Calculated properties

InSiTe3 (P-31m) by r2SCAN+rVV10 → density 5.58 g cm⁻³, energy above the lowest-energy combination of other phases -40 meV atom⁻¹, E_coh per atom 3.29 eV atom⁻¹
TaPt8 (I4/mmm, No. 139) by r2SCAN meta-GGA → density 20.85 g cm⁻³, energy above the lowest-energy combination of other phases -52 meV atom⁻¹, E_coh per atom 6.38 eV atom⁻¹, Fermi-level density of states 0.86 per eV per atom